DFT results

crystal & case & functional & remark & result \\
\hline
selenium diffusion along the CSL heterointerface of Rh(111) and Al-terminated α-phase Al$_{2}$O$_{3}$(0001) & commensurate 3:1 interface supercell, rotated 30°, Al$_{2}$O$_{3}$ strained -2.2%/-2.2% & RPBE & the same calculation in r2SCAN missed its lab check; an idealized interface; the cell's two interfaces act on each other across the thin layer & [-101] diffusion activation energy, migration plus any defect formation 1.65 eV; [1-21] diffusion activation energy, migration plus any defect formation 1.65 eV; activation energy difference relative to bulk diffusion, along the easiest direction -0.84 eV; E$_{a}$,gb(min) − E$_{a}$,bulk + ΔE$_{seg}$ -1.77 eV \\
C diffusion along the (21-31) twin boundary in hcp Ru & - & r2SCAN & this method missed its lab check & [-12-1-3] diffusion activation energy, migration plus any defect formation 0.42 eV; activation energy including any defect formation (in the plane, perpendicular to [-12-1-3]) 1.31 eV; activation energy difference relative to bulk diffusion, along the easiest direction -1.04 eV; E$_{a}$,gb(min) − E$_{a}$,bulk + ΔE$_{seg}$ -2.48 eV \\
O transport along the coincidence interface of Ir(111) with β-Si$_{3}$N$_{4}$(0001) & commensurate 25:3 interface supercell, rotated 30°, Si$_{3}$N$_{4}$ strained 3.2%/3.2% & r2SCAN & this method missed its lab check; an idealized interface; metastable, as the host can rebuild around the defect; some host atoms leave their sites in the lowest form & [-101] diffusion activation energy, migration plus any defect formation 2.87 eV; [1-21] diffusion activation energy, migration plus any defect formation 2.87 eV; activation energy difference relative to bulk diffusion, along the easiest direction 0.00 eV; E$_{a}$,gb(min) − E$_{a}$,bulk + ΔE$_{seg}$ -3.92 eV \\
H diffusion along the Σ19 (116)[1-10] symmetric tilt grain boundary in bcc Mo & - & r2SCAN & this method missed its lab check & [1-10] diffusion activation energy, migration plus any defect formation 0.18 eV; [33-1] diffusion activation energy, migration plus any defect formation 1.18 eV; activation energy difference relative to bulk diffusion, along the easiest direction 0.00 eV; E$_{a}$,gb(min) − E$_{a}$,bulk + ΔE$_{seg}$ -0.97 eV \\
Mn diffusion along the Σ13 (431)[-111] symmetric tilt grain boundary in fcc Cu & - & RPBE & the same calculation in r2SCAN missed its lab check & [-111] diffusion activation energy, migration plus any defect formation 1.33 eV; [2-57] diffusion activation energy, migration plus any defect formation 1.33 eV \\
Ru diffusion along the coincidence interface of Mo(110) with Ti-terminated TiN(111) & matched at 14:13 surface cells, rotated by 0.8°, TiN strained by 0.2% and -2.7% & r2SCAN & this method missed its lab check; an idealized interface & [-111] diffusion activation energy, migration plus any defect formation 4.01 eV; [1-12] diffusion activation energy, migration plus any defect formation 4.01 eV \\
Pd transport along the coincidence interface of Ru(0001) with TiN(111), Ti-terminated & commensurate 16:13 interface supercell, rotated 13.9°, TiN strained 0.3%/0.3% & RPBE & the same calculation in r2SCAN missed its lab check; an idealized interface & [2-1-10] diffusion activation energy, migration plus any defect formation 3.66 eV; [01-10] diffusion activation energy, migration plus any defect formation 3.66 eV; activation energy difference relative to bulk diffusion, along the easiest direction -0.97 eV; E$_{a}$,gb(min) − E$_{a}$,bulk + ΔE$_{seg}$ -1.54 eV \\
grain boundary diffusion of H along the Σ5 (310)[001] symmetric tilt grain boundary in fcc Ir & - & PBEsol & the same calculation in r2SCAN missed its lab check & [001] diffusion activation energy, migration plus any defect formation 0.28 eV; [1-30] diffusion activation energy, migration plus any defect formation 0.08 eV; activation energy difference relative to bulk diffusion, along the easiest direction -0.35 eV; E$_{a}$,gb(min) − E$_{a}$,bulk + ΔE$_{seg}$ -1.11 eV \\
Ta diffusion along the coincidence interface of Rh(111) with O-terminated α-quartz SiO2(0001) & matched at 13:4 surface cells, rotated by 13.9°, SiO2 strained by -1.5% and -1.5% & r2SCAN & this method missed its lab check; an idealized interface; metastable, as the host can rebuild around the defect & [-101] diffusion activation energy, migration plus any defect formation 3.34 eV; [1-21] diffusion activation energy, migration plus any defect formation 3.34 eV; activation energy difference relative to bulk diffusion, along the easiest direction -0.37 eV; E$_{a}$,gb(min) − E$_{a}$,bulk + ΔE$_{seg}$ -2.75 eV \\
C diffusion along the coincidence interface of Cu(111) with C-terminated 3C-SiC(-1-1-1) & commensurate 13:9 interface supercell, rotated 13.9°, SiC strained -1.4%/-1.4% & PBEsol & the same calculation in r2SCAN missed its lab check; an idealized interface & [-101] diffusion activation energy, migration plus any defect formation 1.15 eV; [1-21] diffusion activation energy, migration plus any defect formation 1.15 eV; activation energy difference relative to bulk diffusion, along the easiest direction -0.05 eV; E$_{a}$,gb(min) − E$_{a}$,bulk + ΔE$_{seg}$ -0.26 eV \\
grain boundary diffusion of Pd along the Σ5 (310)[001] symmetric tilt grain boundary in fcc Rh & - & r2SCAN & this method missed its lab check; may depend on the cell's width & [001] diffusion activation energy, migration plus any defect formation 1.71 eV; [1-30] diffusion activation energy, migration plus any defect formation 1.78 eV; activation energy difference relative to bulk diffusion, along the easiest direction -1.85 eV; E$_{a}$,gb(min) − E$_{a}$,bulk + ΔE$_{seg}$ -2.23 eV \\
F diffusion along the coincidence interface of Rh(111) with TiN(001) & commensurate 16:11 interface supercell, rotated 4.3°, TiN strained 2.4%/-0.8% & PBEsol & the same calculation in r2SCAN missed its lab check; an idealized interface & [-101] diffusion activation energy, migration plus any defect formation 2.39 eV; [1-21] diffusion activation energy, migration plus any defect formation 2.39 eV; activation energy difference relative to bulk diffusion, along the easiest direction -0.08 eV; E$_{a}$,gb(min) − E$_{a}$,bulk + ΔE$_{seg}$ -2.67 eV \\
Mn diffusion along the coincidence interface of Cu(111) with two sheets of 2H-MoS2 & commensurate 19:12 interface supercell, rotated 6.6°, MoS$_{2}$ strained -0.2%/-0.2% & rev-vdW-DF2 & the same calculation in r2SCAN missed its lab check; an idealized interface & [-101] diffusion activation energy, migration plus any defect formation 1.28 eV; [1-21] diffusion activation energy, migration plus any defect formation 1.28 eV; activation energy difference relative to bulk diffusion, along the easiest direction -0.52 eV; E$_{a}$,gb(min) − E$_{a}$,bulk + ΔE$_{seg}$ -0.57 eV \\
nickel grain boundary diffusion in fcc aluminum at the Σ9 (221)[1-10] symmetric tilt GB & - & r2SCAN & this method missed its lab check & [1-10] diffusion activation energy, migration plus any defect formation 0.74 eV; [11-4] diffusion activation energy, migration plus any defect formation 1.48 eV; activation energy difference relative to bulk diffusion, along the easiest direction -1.01 eV; E$_{a}$,gb(min) − E$_{a}$,bulk + ΔE$_{seg}$ -1.77 eV \\
W hopping along the Ir/TiN coincidence interface (Ir(111) ∥ TiN(111), Ti-terminated) & commensurate 16:13 interface supercell, rotated 13.9°, TiN strained 0.8%/0.8% & RPBE & the same calculation in r2SCAN missed its lab check; an idealized interface; metastable, as the host can rebuild around the defect & [-101] diffusion activation energy, migration plus any defect formation 4.12 eV; [1-21] diffusion activation energy, migration plus any defect formation 4.12 eV; activation energy difference relative to bulk diffusion, along the easiest direction -0.46 eV; E$_{a}$,gb(min) − E$_{a}$,bulk + ΔE$_{seg}$ -0.26 eV \\
hydrogen migration along a Σ5 [001](310) symmetric tilt grain boundary of bcc-W & - & PBEsol & the same calculation in r2SCAN missed its lab check & [001] diffusion activation energy, migration plus any defect formation 0.41 eV; [1-30] diffusion activation energy, migration plus any defect formation 0.64 eV; activation energy difference relative to bulk diffusion, along the easiest direction 0.21 eV; E$_{a}$,gb(min) − E$_{a}$,bulk + ΔE$_{seg}$ -0.87 eV \\
Al diffusion along the coincidence interface of Rh(111) with β-Si3N4(0001) & matched at 25:3 surface cells, rotated by 30°, Si3N4 strained by 2% and 2% & r2SCAN & this method missed its lab check; an idealized interface & [-101] diffusion activation energy, migration plus any defect formation 2.59 eV; [1-21] diffusion activation energy, migration plus any defect formation 2.59 eV; activation energy difference relative to bulk diffusion, along the easiest direction -0.87 eV; E$_{a}$,gb(min) − E$_{a}$,bulk + ΔE$_{seg}$ -1.23 eV \\